Computed values

According to r²SCAN, Au substituting for Ru (site 4 of 4) in Ru4Co9Cu (P3m1) (6.25% Au) has a density of states within about 0.4 eV of the Fermi level of 0.945 states/eV per atom, a spin polarisation near the Fermi level of -27.02 %, a net spin moment of the cell of 60.24 μB and a largest spin moment on one atom of 1.887 μB.

According to r²SCAN, a slab cut parallel to the (100) plane of Zn2Pd2Zr (film thickness ~11 Å, plane indexed on the ordered lattice, Pt replacing the outermost Pd atoms) has a density of states within about 0.2 eV of the Fermi level of 0.659 states/eV per atom.

At the r²SCAN level, neutral V_C (site 1 of 2) in triclinic Ti2CN (P-1, triclinic) (24-atom host supercell) shows a density of states within about 0.4 eV of the Fermi level of 0.340 states/eV per atom.

At the r²SCAN level, Sc2Cu2Bi (P4/mbm) shows a formation energy of -0.40 eV/atom.

According to OFR2, TaPtCuZn (F-43m) has a density of states within about 0.2 eV of the Fermi level of 0.338 states/eV per atom and a mean Fermi velocity of 3.009 10⁵ m/s.

According to r2SCAN+D3(BJ)-ATM, the (110) face of orthorhombic CuAg9 (Pmmm, orthorhombic) (film 6.9 angstroms in thickness) (remark: doubtful) has a work function of 4.47 eV.

According to vdW-DF2, the (010) face of orthorhombic SnAu5Y6 (Cmmm, orthorhombic) (film 22.8 angstroms in thickness) has a work function of 3.78 eV.

At the r2SCAN+D3(BJ)-ATM level, the (101) surface of Rh2AgSn2 (P4/mbm) (11.4 Å film) shows a surface energy of 1.49 J/m2.

At the AM05 level, hexagonal Al2FeTa6 (P-62m, hexagonal) (remark: doubtful: it includes the strain energy of another functional's geometry) shows a formation energy of -0.16 eV/atom.

According to r²SCAN, the (110) face of tetragonal Al4Co5Cr (P4/mmm, tetragonal) (film 6.0 angstroms in thickness) has a magnetic moment of 0.60 μB/atom.

According to LDA, orthorhombic Pt3Ti2 (Fmmm, orthorhombic) has a theoretical band gap of 0.00 eV.

At the HSE06 level, neutral H_i in tetragonal Ca2K2PAs (P4mm, tetragonal) (24-atom cell, chemical potentials of the pure elements) (remark: doubtful: it includes the strain energy of another functional's geometry) shows a formation energy of 1.39 eV.